Computed values

| Formula | Symmetry | Case | expt. | Theory | Result |
|---|---|---|---|---|---|
| LiNbO3-type magnesium titanate | R3c, rhombohedral | - | a = 5.077, c = 13.716 Å (LiNbO3-type, quenched from 21 GPa and 1600 °C, measured at ambient pressure, powder X-ray diffraction) | PBEsol | unit-cell parameter a 5.070 Å; unit cell dimension c 13.69 Å |
| W3MoS7Se | Pm | P substituting for S (site 6 of 7), 1 in 28 | - | r2SCAN+rVV10 | unit-cell parameter a 5.532 Å; b 3.196 Å; unit cell dimension c 12.46 Å; mean dopant–neighbour distance over the 3 closest atoms 2.420 Å; ΔV/V (per-atom volumes) -0.464 % |
| monoclinic RuBiAs | P2$_1$/c, monoclinic | - | - | r2SCAN | unit-cell parameter a 6.483 Å; b 6.458 Å; unit cell dimension c 6.552 Å; ρ 10.03 g cm⁻³; mean nearest-neighbor separation 2.515 Å; β (conventional cell) 111.7 ° |
| cubic ScHfIrCu | F-43m, cubic | - | - | r2SCAN | unit-cell parameter a 6.472 Å |
| orthorhombic ruthenium diboride | - | tungsten incorporated on the ruthenium sublattice, 1 in 8 | - | r2SCAN | unit-cell parameter a 2.883 Å; b 4.631 Å; unit cell dimension c 4.055 Å; mean dopant–neighbour distance over the 8 closest atoms 2.224 Å; ΔV/V (per-atom volumes) 0.701 % |
| chalcopyrite CdSnAs2 | I-42d | Te substituting for Cd, 1 in 8 | - | r2SCAN | unit-cell parameter a 6.162 Å; unit cell dimension c 12.06 Å; mean dopant–neighbour distance over the 4 closest atoms 3.007 Å; ΔV/V (per-atom volumes) 0.824 % |
| tetragonal Y$_2$IrPdC | P4/mmm, tetragonal | lutetium incorporated on the yttrium sublattice, 1 in 12 | - | r2SCAN | unit-cell parameter a 4.967 Å; unit cell dimension c 3.807 Å; mean dopant–neighbour distance over the 2 closest atoms 2.446 Å; ΔV/V (per-atom volumes) -0.518 % |
| delta-FeAl$_3$Si$_2$ | Pbcn, orthorhombic | zinc incorporated on the aluminum sublattice (10-fold site), 1 in 12 | - | r2SCAN | unit-cell parameter a 6.009 Å; b 6.020 Å; unit cell dimension c 9.410 Å; mean dopant–neighbour distance over the 10 closest atoms 2.604 Å; ΔV/V (per-atom volumes) -0.245 % |